First-principles data

Compound	Symmetry	System	Theory	Remark	Result	experimental value
tetragonal UCuBi2	#129	-	HISS	not the ground state	mean density of states in a window of roughly ±0.2 eV centred on E_F 0.346 states/eV per atom; spin polarization around the Fermi energy 45.40 %; maximum spin magnetic moment on a single atom 2.157 Bohr magnetons	-
cubic TiFe7	#229	neutral Fe vacancy (next to 8 Fe), 32-atom cell	PBEsol+DMFT	-	maximum long-time d-shell magnetic moment in the paramagnetic phase 2.021 Bohr magnetons; instantaneous d-shell moment (maximum over sites) 2.463 Bohr magnetons	-
tetragonal ZnMnAsO	#129	neutral O self-interstitial, 32-atom cell	hybrid DFT (HSE06)	doubtful	total magnetization of the cell 1.334 Bohr magnetons	-
tetragonal InAl5As6	#115	substitutional S on the As site (site 2 of 3), 1 in 12	TASK	-	computed max. energy gap near E_F 1.877 eV; computed highest occupied to lowest unoccupied eigenvalue gap 0.000 eV	-
rhombohedral BiAlO3	-	substitutional Ta on the Al site, 1 in 8	hybrid DFT (HSE06)	-	computed max. energy gap near E_F 2.317 eV	-
orthorhombic K3H2F	#71	substitutional O on the F site, 1 in 5	hybrid DFT (HSE06)	-	computed max. energy gap near E_F 2.819 eV; computed highest occupied to lowest unoccupied eigenvalue gap 1.997 eV; total magnetization of the cell 1 Bohr magnetons; maximum spin magnetic moment on a single atom 0.949 Bohr magnetons	-
cubic BeZn3S4	#215	substitutional Ga on the Zn site, 1 in 12	hybrid DFT (HSE06)	doubtful: it includes the strain energy of another functional's geometry	substitution energy 2.1 eV	-
trigonal Mn6CN2	#162	-	DFT (r2SCAN)	doubtful	lowest zone-centre optic mode frequency (negative when imaginary) 191.5 cm^-1	-
tetragonal ordered CuIn0.5Ga0.5Se2	#121	substitutional Cd on the Ga site, 1 in 4	GAM	-	substitution energy 0.6 eV	-
tetragonal Co3Pt2Ni3	#115	substitutional Zn on the Co site (next to 2 Co, 6 Ni and 4 Pt), 1 in 12	SevenNet-l3i5 (machine-learned potential)	-	substitution energy -0.5 eV	-
triclinic Zn2GeSi2O8	#2	neutral Si vacancy, 26-atom cell, from the pure elements	DFT (r2SCAN)	-	defect formation energy 12.7 eV	-
Mg2HgZnS4	P3m1	Tl substituting for Hg, 1 in 4	hybrid DFT (HSE06)	-	computed max. energy gap near E_F 1.044 eV; computed highest occupied to lowest unoccupied eigenvalue gap 0.000 eV	-
Sr3As2	Immm	-	PET-OMAD-S (machine-learned potential)	-	formation energy -1.0 eV per atom	Sr3As2 (phase not stated): formation enthalpy -147.3 kcal/mol, or -1.278 eV/atom (298 K)
tetragonal Ta2NbMo5	#139	(100) slab, 4.5 Å film	DFT (r2SCAN)	-	mean nearest-neighbor separation 2.606 Å; z_max − z_min of the slab's atomic positions 2.432 Å; shortest interatomic contact 2.535 Å	-
monoclinic Ga2AlNAs2	#8	(010) slab, 3.7 Å film	hybrid DFT (HSE06)	doubtful: it includes the strain energy of another functional's geometry	surface energy per unit area 0.5 J m-2	-
tetragonal FePd4	#87	-	DFT-PBEsol	-	mean density of states in a window of roughly ±0.2 eV centred on E_F 1.058 states/eV per atom; spin polarization around the Fermi energy -52.74 %; maximum spin magnetic moment on a single atom 3.228 Bohr magnetons	-
tetragonal Au15AgIn4	#123	substitutional Sn on the In site (site 2 of 2), 1 in 8	DFT-PBEsol	-	substitution energy 0.4 eV	-
orthorhombic Pt2Pd4B	#70	substitutional In on the Pd site, 1 in 16	hybrid DFT (HSE06)	-	substitution energy -1.5 eV	-
ScHfCo2	P4/mmm	(110) surface, 8.8 Å film	hybrid DFT (HSE06)	doubtful: it includes the strain energy of another functional's geometry	surface energy per unit area 2.0 J m-2	-
SrCO3	P21/m	(010) surface, 5.1 Å film	hybrid DFT (HSE06)	-	mean nearest-neighbor separation 1.507 Å; z_max − z_min of the slab's atomic positions 4.530 Å; shortest interatomic contact 1.254 Å	-
monoclinic TiMoSeTe3	#12	-	rVV10	-	V/N 26 A^3/atom	-
tetragonal BaNbNiAs2	#119	-	TASK	-	mean density of states in a window of roughly ±0.4 eV centred on E_F 0.577 states/eV per atom	-
tetragonal Ti2TaCo3	#123	-	DFT (r2SCAN)	-	a-axis lattice constant 2.891 Å; lattice parameter c 9.419 Å; crystal density 9.569 g/cm^3; mean nearest-neighbor separation 2.516 Å; shortest interatomic contact 2.450 Å	-
trigonal FeNiTe	#164	2D sheet, 1 layer	HSE06+D3(BJ)	-	net magnetic moment μ 1.2 μ_B/atom	-